DFT results

LaPtAl2 in Cmcm by r2SCAN → average atomic basin volume of lanthanum from Bader analysis 23.7 Å^3, average atomic basin volume of platinum from Bader analysis 36.1 Å^3, average atomic basin volume of aluminum from Bader analysis 12.9 Å^3
Ag2TeSe3 in Immm, #71 by r2SCAN → average atomic basin volume of silver from Bader analysis 19.1 Å^3, average atomic basin volume of tellurium from Bader analysis 23.5 Å^3, average atomic basin volume of selenium from Bader analysis 24.9 Å^3
Sc4TaRu5 in P4/mmm by r2SCAN → average atomic basin volume of scandium from Bader analysis 10.0 Å^3, average atomic basin volume of tantalum from Bader analysis 13.2 Å^3, average atomic basin volume of ruthenium from Bader analysis 21.7 Å^3
Zr-Ru-Rh compound Zr4Ru3Rh in Pmmm, #47 by r2SCAN → average atomic basin volume of zirconium from Bader analysis 13.2 Å^3, average atomic basin volume of ruthenium from Bader analysis 21.7 Å^3, average atomic basin volume of rhodium from Bader analysis 21.5 Å^3
Pr3Cu4Sn4 in Immm by r2SCAN → average atomic basin volume of praseodymium from Bader analysis 21.7 Å^3, average atomic basin volume of copper from Bader analysis 16.9 Å^3, average atomic basin volume of tin from Bader analysis 27.8 Å^3
NaSmCl4 (sodium samarium chloride) in P-1, #2 by r2SCAN+rVV10 → average atomic basin volume of sodium from Bader analysis 9.5 Å^3, average atomic basin volume of samarium from Bader analysis 17.0 Å^3, average atomic basin volume of chlorine from Bader analysis 31.1 Å^3
Mg-Cu-Au compound MgCuAu6 in P4/mmm, #123 by r2SCAN → average atomic basin volume of magnesium from Bader analysis 5.5 Å^3, average atomic basin volume of copper from Bader analysis 11.8 Å^3, average atomic basin volume of gold from Bader analysis 19.4 Å^3
CeRb2Te3O12 in R-3m, #166 by r2SCAN → average atomic basin volume of rubidium from Bader analysis 29.9 Å^3, average atomic basin volume of cerium from Bader analysis 15.7 Å^3, average atomic basin volume of tellurium from Bader analysis 8.4 Å^3, average atomic basin volume of oxygen from Bader analysis 15.8 Å^3
La-Au-In compound LaAu3In4 in P4/mmm, #123 by r2SCAN → average atomic basin volume of lanthanum from Bader analysis 24.4 Å^3, average atomic basin volume of gold from Bader analysis 26.9 Å^3, average atomic basin volume of indium from Bader analysis 21.4 Å^3
KCsBr2F2 in I4mm, #107 by r2SCAN+rVV10 → average atomic basin volume of cesium from Bader analysis 32.8 Å^3, average atomic basin volume of potassium from Bader analysis 21.3 Å^3, average atomic basin volume of bromine from Bader analysis 34.6 Å^3, average atomic basin volume of fluorine from Bader analysis 17.1 Å^3
RbBi2F8 (rubidium bismuth fluoride) in C2/m, #12 by r2SCAN → average atomic basin volume of rubidium from Bader analysis 24.2 Å^3, average atomic basin volume of bismuth from Bader analysis 14.7 Å^3, average atomic basin volume of fluorine from Bader analysis 14.3 Å^3
Zn-Ga-Al compound Zn2GaAl2 in C2/m, #12 by r2SCAN → average atomic basin volume of zinc from Bader analysis 16.6 Å^3, average atomic basin volume of gallium from Bader analysis 19.5 Å^3, average atomic basin volume of aluminum from Bader analysis 14.5 Å^3
Sc6Ni2As (scandium nickel arsenide) in Immm, #71 by r2SCAN → average atomic basin volume of scandium from Bader analysis 15.2 Å^3, average atomic basin volume of nickel from Bader analysis 25.6 Å^3, average atomic basin volume of arsenic from Bader analysis 34.2 Å^3
KLi2MnBr6 (potassium lithium manganese bromide) in P-1, #2 by r2SCAN+U+rVV10 → average atomic basin volume of potassium from Bader analysis 22.4 Å^3, average atomic basin volume of lithium from Bader analysis 3.8 Å^3, average atomic basin volume of manganese from Bader analysis 10.8 Å^3, average atomic basin volume of bromine from Bader analysis 37.7 Å^3
Ba6BiAs2Cl3 in C2/m by r2SCAN+rVV10 → average atomic basin volume of barium from Bader analysis 30.6 Å^3, average atomic basin volume of bismuth from Bader analysis 57.7 Å^3, average atomic basin volume of arsenic from Bader analysis 47.7 Å^3, average atomic basin volume of chlorine from Bader analysis 36.8 Å^3
Mg2ZnTe3 (magnesium zinc telluride) in Cc, #9 by r2SCAN+rVV10 → average atomic basin volume of magnesium from Bader analysis 7.6 Å^3, average atomic basin volume of zinc from Bader analysis 17.1 Å^3, average atomic basin volume of tellurium from Bader analysis 52.4 Å^3
C10H11NTe in P-1, #2 by r2SCAN+rVV10 → average atomic basin volume of carbon from Bader analysis 11.9 Å^3, average atomic basin volume of hydrogen from Bader analysis 6.6 Å^3, average atomic basin volume of nitrogen from Bader analysis 10.5 Å^3, average atomic basin volume of tellurium from Bader analysis 36.3 Å^3
TaNiS3 in P21/m by r2SCAN+rVV10 → average atomic basin volume of nickel from Bader analysis 12.0 Å^3, average atomic basin volume of tantalum from Bader analysis 12.1 Å^3, average atomic basin volume of sulfur from Bader analysis 23.5 Å^3
Mn-Ga-Al compound Mn6Ga5Al in Cmmm, #65 by r2SCAN → average atomic basin volume of manganese from Bader analysis 13.1 Å^3, average atomic basin volume of gallium from Bader analysis 15.9 Å^3, average atomic basin volume of aluminum from Bader analysis 11.1 Å^3
Ta-Nb-Rh compound Ta2NbRh3 in Pmma, #51 by r2SCAN → average atomic basin volume of tantalum from Bader analysis 13.9 Å^3, average atomic basin volume of niobium from Bader analysis 13.5 Å^3, average atomic basin volume of rhodium from Bader analysis 17.5 Å^3
CrMn4Ga in C2/m by r2SCAN → average atomic basin volume of chromium from Bader analysis 13.9 Å^3, average atomic basin volume of manganese from Bader analysis 14.1 Å^3, average atomic basin volume of gallium from Bader analysis 17.3 Å^3
SrMoB2O6 in R-3, #148 by r2SCAN+U → average atomic basin volume of strontium from Bader analysis 16.8 Å^3, average atomic basin volume of molybdenum from Bader analysis 10.5 Å^3, average atomic basin volume of boron from Bader analysis 1.6 Å^3, average atomic basin volume of oxygen from Bader analysis 14.5 Å^3
La2MgRu2 in C2/c by r2SCAN → average atomic basin volume of lanthanum from Bader analysis 23.9 Å^3, average atomic basin volume of magnesium from Bader analysis 8.2 Å^3, average atomic basin volume of ruthenium from Bader analysis 30.3 Å^3
CaAgAl4 in C2/m by r2SCAN → average atomic basin volume of calcium from Bader analysis 14.9 Å^3, average atomic basin volume of silver from Bader analysis 29.7 Å^3, average atomic basin volume of aluminum from Bader analysis 18.9 Å^3
RbTl2YI6 (rubidium thallium yttrium iodide) in R3, #146 by r2SCAN+rVV10 → average atomic basin volume of rubidium from Bader analysis 29.5 Å^3, average atomic basin volume of thallium from Bader analysis 34.6 Å^3, average atomic basin volume of yttrium from Bader analysis 16.1 Å^3, average atomic basin volume of iodine from Bader analysis 54.5 Å^3
CrNb2Se4 (chromium niobium selenide) in C2/m, #12 by r2SCAN → average atomic basin volume of chromium from Bader analysis 11.4 Å^3, average atomic basin volume of niobium from Bader analysis 14.4 Å^3, average atomic basin volume of selenium from Bader analysis 24.8 Å^3
Nd2B5 (neodymium boride) in C2/c, #15 by r2SCAN → average atomic basin volume of neodymium from Bader analysis 21.4 Å^3, average atomic basin volume of boron from Bader analysis 10.6 Å^3
Mg-Sn-Bi compound Mg4SnBi in C2/m, #12 by r2SCAN → average atomic basin volume of magnesium from Bader analysis 9.6 Å^3, average atomic basin volume of tin from Bader analysis 63.2 Å^3, average atomic basin volume of bismuth from Bader analysis 62.7 Å^3
Ti2FeCoIr2In2 in P-4m2 by r2SCAN → average atomic basin volume of titanium from Bader analysis 9.7 Å^3, average atomic basin volume of iron from Bader analysis 13.6 Å^3, average atomic basin volume of cobalt from Bader analysis 13.7 Å^3, average atomic basin volume of iridium from Bader analysis 22.4 Å^3, average atomic basin volume of indium from Bader analysis 15.1 Å^3
Ca-Ti-Rh compound CaTi4Rh5 in P4/mmm, #123 by r2SCAN → average atomic basin volume of calcium from Bader analysis 13.5 Å^3, average atomic basin volume of titanium from Bader analysis 9.4 Å^3, average atomic basin volume of rhodium from Bader analysis 21.5 Å^3
Sr-Ag-Zn compound Sr2AgZn in P21/m, #11 by r2SCAN → average atomic basin volume of strontium from Bader analysis 24.4 Å^3, average atomic basin volume of silver from Bader analysis 40.8 Å^3, average atomic basin volume of zinc from Bader analysis 36.9 Å^3
Pd8Sb2Se in C2/m, #12 by r2SCAN → average atomic basin volume of palladium from Bader analysis 16.7 Å^3, average atomic basin volume of antimony from Bader analysis 17.0 Å^3, average atomic basin volume of selenium from Bader analysis 16.2 Å^3